crystal, space group, system, theory, remark, result
monoclinic ZrO2, P21/c, "Si–Ti complex (SiZr–TiZr), charge +1, spin 1/2, about C1 symmetry, nucleus: Zr with 7 O at 2.04 to 2.28 Å, 2.18 Å from the atom with the most spin", HSE06 hybrid DFT, "a lower, rearranged state exists; the isotropic part lacks core polarization", anisotropic component (A∥ − A_iso)/2 of the ⁹¹Zr hyperfine tensor -0.94 MHz
LaF3 (0001) surface, -, "ligand transfer F* + GaCl3 → Cl* + GaFCl2, which hands Cl to a top La atom (originally bonded to 9 F), lateral cell area of 1.33 nm²", r2SCAN+rVV10, not checked against measurements, "energy of the deepest well located, relative to the separated reactants -1.92 eV; reaction energy from the strongest-bound state located to the separated products 2.11 eV"
the reaction AlI2* + NiCl2* → AlClI2* + NiCl* on Al-terminated NiAl(100), -, -, harmonic transition-state theory on RPBE//rev-vdW-DF2, a lower minimum than the products' lies just after the saddle, "log10 kb (s⁻¹ per site, unit coverages) at 300 °C 5.7"
"initially bare Cu2O(111), after adsorbing 2.4 HCl per nm²", -, "removal of one surface atom as CuCl(g), 1.24 nm² cell", r2SCAN+rVV10, "not checked against measurements; a rebuilt layer, which a real surface needn't reach; an upper bound", "removal energy at the easiest site found, with any ligands taken from the surface 3.66 eV"
"Si0.5Ge0.5(100), with OH on each dimer's Si and H on its Ge, on alternate sides of the row", -, "Ru atom (bonded to 4 O) of intact adsorbed RuO4, coverage 0.82 per nm²", HSE06 ΔSCF on r2SCAN+rVV10 geometries, "not checked against measurements; one random arrangement of the alloy; at best metastable, as a reacted form is lower; a bond of the surface opens; less sure, as electrons probably drifted into a level that the hole pulls down; less sure for a transition metal in a compound", "Ru 3d5/2 XPS peak shift in binding energy, referenced to Ru with 4 bonded O neighbours in RuO4 vapour -7.09 eV"
the reaction RhCp(CO)2* → Rh(CO)2* + (Cp)* on Rh(111) precovered with 5.7 CO per nm², -, 1.57 nm² cell, rev-vdW-DF2, this method missed its lab check on clean surfaces' barriers; DFT didn't follow the whole path; the clean surface's value is doubtful, "ETS(covered) − ETS(clean), both relative to the gas phase 0.05 eV"
amorphous oxide of In and Zn in the atomic ratio 1:2, -, "O atom (bonded to 3 In and 1 Zn; 2.70 Å from the defect) at interstitial H (charge -1; as H on metal; nearest metals Zn at 1.8 Å, In at 2.0 Å, In at 2.1 Å, Zn at 2.9 Å and Zn at 2.9 Å)", r2SCAN meta-GGA, such values missed their lab check; a learned potential made the glass; usually not the lowest form at this charge; includes a lasting rearrangement of the glass, ¹⁷O quadrupolar coupling constant C_Q 2.92 MHz; quadrupole asymmetry parameter η 0.80
*CNH2 → *CNH + *H on the Al/Ru-terminated RuAl(110) facet, -, -, harmonic transition-state theory on rev-vdW-DF2, this method missed its lab check on barriers, "200 °C forward rate constant, log10(k/s⁻¹) 0.8; 300 °C forward rate constant, log10(k/s⁻¹) 3.0; 400 °C forward rate constant, log10(k/s⁻¹) 4.5; log10 kb (s⁻¹ per site, unit coverages) at 300 °C 1.7"
(2×1)-reconstructed Si(100) surface with each dimer capped by one OH and one H and all OH on the same side of the row, -, "band of the O-H stretch of hydrogen-bonded OH bonded to Si (one mode per cell) at the reacting site before the step O-H* + O-MoO2Cl* → (O)2MoO2* + HCl (earlier: MoO2Cl2 binds at O-H and loses Cl as HCl), lateral cell size 1.2 nm²", DFT (PBEsol), "not checked against measurements; another conformer than in r2SCAN+rVV10; rough, from few k-points", "absolute IR intensity A per cell (E ∥ surface, both directions summed) 960 km/mol"
Ta diffusion along the (21-31) twin boundary in hcp Ru, -, -, DFT (PBEsol), the same calculation in r2SCAN missed its lab check; may depend on the cell's width, "activation energy for migration of the Ta interstitial or interstitialcy along [-12-1-3] 1.96 eV; migration barrier of the Ta interstitial or interstitialcy (in the plane, perpendicular to [-12-1-3]) 1.96 eV"
α-Al2O3, R-3c, "Y on Al's site next to interstitial H, charge 0, spin 1/2, about C1 symmetry, nucleus: Al with 6 O at 1.87 to 1.97 Å and 1 H at 1.91 Å, 1.91 Å from the atom with the most spin", DD-PBE0 on HSE06 geometries, "this charge is never the stable one; the sign means little, as η is near 1", ²⁷Al quadrupolar coupling constant -1.77 MHz
ordered In0.25Al0.75As, P-43m, "Ba-on-In substitution (BaIn), ordered alloy", HSE06 hybrid DFT, not checked against measurements, (+1/0) CTL above the VBM 0.41 eV; donor ionization energy (+1/0) 1.74 eV; acceptor ionization energy (0/-1) 0.86 eV; (0/-1) CTL below the CBM 1.29 eV
"AlN in the flat-layer P6_3/mmc-type hexagonal structure (planarity imposed), with Be on 16.7% and Si on 16.7% of cation sites", -, "zero external stress, random alloy modelled by one Al32Be8Si8N48 SQS", r2SCAN+rVV10, -, effective coordination number of N 4.2; average bond distance of N to its bonded neighbors 1.876 Å
a shorted capacitor of monoclinic (P21/c) Hf0.5Zr0.5O2 (001) between Pt(110) electrodes, -, "8 cation planes thick, ordered alloy, clamped to the polar phase's lattice, twofold axis a along the polar phase's long axis, fcc Pt strained to fit the film, abrupt single-domain model, at the narrower of its two interfaces", r2SCAN+rVV10, not checked against measurements; the electrode is strained by up to 5.7%; an electrode reconstructed, surface density of contacts between the film's O and the electrode's Pt 8.8 per nm²; length of the shortest contact between oxygen in the film and platinum in the electrode 1.99 Å; average O(film)–Pt(electrode) bond length 2.15 Å; surface density of contacts between the film's Zr and the electrode's Pt 6.3 per nm²; length of the shortest contact between zirconium in the film and platinum in the electrode 2.78 Å; average Zr(film)–Pt(electrode) bond length 3.03 Å
"AlN, layered hexagonal, buckling suppressed by constraint, Y dopant on 33.3% of cation sites", -, "pinned to the wurtzite polymorph's (0001) surface mesh, biaxial in-plane strain of -3%, cation disorder from a single Al32Y16N48 SQS", DFT (PBEsol), not checked against measurements, lattice constant a 3.250 Å; c-axis lattice parameter 5.606 Å
MgZnO2 in space group Pmc2₁ doped to 2.6×10²¹ cm⁻³ with Si on the Mg sublattice (12.5% of sites), -, "chemically ordered alloy, periodic neutral impurities, r2SCAN lattice of the undoped host, spin-orbit coupling neglected", HSE06 on r2SCAN geometries, this method missed its lab check, electron optical mass 0.783 m_e; unscreened plasma frequency 3.05 eV
amorphous In-Ga-Zn oxide (In:Ga:Zn = 1:1:2), -, "O atom (bonded to 1 Ga and 2 Zn; 3.52 Å from the defect) at an O vacancy (charge 0; the missing O was bonded to 1 In, 1 Ga and 2 Zn; nearest metals Ga at 1.6 Å, In at 1.6 Å, Zn at 2.7 Å, Zn at 2.9 Å and Ga at 3.1 Å)", r2SCAN meta-GGA, not checked against measurements; a learned potential made the glass; with the core hole its sign may differ, initial-state oxygen 1s core-electron binding energy minus its mean value in the film without defects -0.08 eV; initial-state chemical shift of the O 1s XPS binding energy from the same atom's defect-free value 0.19 eV
m-HfO2, -, "Ta–Zr complex (TaHf–ZrHf), charge +1, atom: O with 1 Ta at 2.05 Å, 2 Hf at 2.19 to 2.29 Å and 1 Zr at 2.33 Å, 2.1 Å from the defect", PBEsol ΔSCF on r2SCAN geometries, such values missed their lab check, O 1s core-level shift relative to the same site in the perfect crystal 0.35 eV; O 1s binding energy minus its site-averaged value in the defect-free lattice 0.59 eV
"monolayer AlS (GaSe type) on monolayer PtS2, parallel-stacked, AbC BccB", -, "site order bottom to top, uppercase = anion, coherently strained layers", DFT-LDA, not checked against measurements, "energy relative to AbC AbbA stacking 4.73 meV per unit cell; vertical separation between the closest atomic planes of neighboring layers 2.987 Å; out-of-plane potential difference (top minus bottom, in vacuum) 148.7 mV; interlayer shear mode of rigid layers 18.7 cm^-1; interlayer breathing mode of rigid layers 36.5 cm^-1"
bare β-Ga2O3(010), -, "surface O atom (bonded to 2 Ga, and to Ti of the adsorbate; 0.1 Å above the adsorbate-free surface's top heavy atom) beside the adsorbed product of the step TiCl4 → TiCl3* + Cl*, coverage 0.73 per nm²", r2SCAN+rVV10, "the surface is metastable, as it has a lower form; the product may have lower forms", d_min(O–Ga) 1.91 Å; maximum O–Ga bond length 2.04 Å; length of the O-Ti bond to the adsorbed species 1.88 Å
amorphous Al2O3 layer between (001)-oriented TaN electrodes, -, O atom (bonded to 3 Al at 1.80 to 1.90 Å; 3.8 Å into the amorphous Al2O3 from the electrode's outer plane) in a stack, LAK ΔSCF on r2SCAN geometries, "atoms' shifts narrowly missed their lab check; one small model of the interface; the stack has a lower, rebuilt form; the oxide's binding energies are probably too high", "O 1s core-electron binding energy (CEBE) from the Fermi level, with one-line calibration to experiment 532.18 eV"
"CF2 adsorbed on fluorinated anatase TiO2(001), with 4.7 terminal F per nm²", -, "coverage 0.78 per nm², intact", RPBE-D3//r2SCAN+rVV10, "not checked against measurements; distant slab atoms move, so it may depend on the cell's size; the real surface's reconstruction is left out; at best metastable, as a reacted form is lower in r2SCAN+rVV10", "E_slab+ads − E_slab − E_ads,free -0.73 eV"
a bilayer of GaSe-type Ga2SSe (S-Ga-Ga-Se from the bottom) in AbbA BaaB stacking, -, "sites lettered from the bottom, anions in capitals", r2SCAN+rVV10, not checked against measurements, calculated electronic band gap 2.12 eV
Mo atom adsorbed on Si-terminated MoSi2(112) (C11b phase), -, lowest-energy surface reconstruction found within the (1×1) cell, RPBE + transition-state theory with r2SCAN vibrations, the same calculation in r2SCAN missed its lab check on pure metals' adatoms; a lower path may exist; may depend on the cell's size; uses lower magnetic states in which it wasn't relaxed; this form of the face wouldn't be stable in equilibrium, log10[Dd (cm²/s)] across [11-1] at T = 300 °C -14.1